First-principles data

We ran r2SCAN on a Ga atom (bonded to 4 O and 1 H; to 4 O without the defect; 1.75 Å from the defect) at an O vacancy holding one H (charge +1; as H on metal; the missing O was bonded to 1 In and 2 Ga; nearest metals Ga at 1.8 Å, Ga at 2.0 Å, In at 2.5 Å, In at 3.2 Å and Zn at 3.2 Å) in amorphous InGaZnO₄ cooled from the melt at 270 K/ps (remark: not checked against measurements; a learned potential made the glass; includes a lasting rearrangement of the glass; without the cell's charged background, about 0.2 eV higher per unit of positive charge; with the core hole its sign may differ) and found that its initial-state Ga 1s binding-energy shift (relative to its element's mean in the defect-free film) is 0.68 eV and its initial-state Ga 1s binding-energy shift (relative to the same atom without the defect) is 0.96 eV.

When a Ga atom (bonded to 5 O; 2.94 Å from the defect) at an O vacancy holding one H (charge -1; as H on metal; the missing O was bonded to 3 Ga; nearest metals Ga at 1.8 Å, Ga at 1.9 Å, Ga at 2.4 Å, Ga at 3.3 Å and Ga at 3.6 Å) in amorphous Ga₂O₃ (a-Ga₂O₃) is calculated with r2SCAN (remark: not checked against measurements; a learned potential made the glass; metals trap two of the electrons, and in HSE06 such forms are almost never as stable as charge +1; without the cell's charged background, about 0.2 eV higher per unit of positive charge; with the core hole its sign may differ), the initial-state Ga 1s binding-energy shift (relative to its element's mean in the defect-free film) is -0.12 eV and the initial-state Ga 1s binding-energy shift (relative to the same atom without the defect) is 0.08 eV.